Simulation summary

reaction Mo(EtCp)2* + O* → Mo(EtCp)* + cyclo[C(CH2CH3)(O)CHCHCHCH]* on Mo(110) by RPBE//rev-vdW-DF2 (remark: the saddle is only one stage's, and another may be higher; a lower path, on which other bonds change too, may exist; DFT didn't follow the whole path) => Ea relative to separately adsorbed reactants 2.83 eV
the reaction TiBr4* + AlH2* → AlH2Br* + TiBr3* on Al-terminated Al3Ti(110) by optB88-vdW//rev-vdW-DF2 (remark: the same calculation in rev-vdW-DF2 missed its lab check; the program warned about an electronic state) => Ea relative to separately adsorbed reactants 0.22 eV
reaction Ir(EtCp)(cod)* + O* → Ir(cyclo[C(CHCH3)CHCHCHCH])(cod)* + OH* on Ir(111), cod: 1,5-cyclooctadiene by r2SCAN+rVV10//rev-vdW-DF2 (remark: the same calculation in rev-vdW-DF2 missed its lab check) => Ea relative to separately adsorbed reactants 1.37 eV
surface reaction RuCl2* + H* ⟶ RuCl* + HCl* on the Ru(0001) slab by RPBE//rev-vdW-DF2 (remark: only an estimate, as no saddle converged) => Ea relative to separately adsorbed reactants 1.30 eV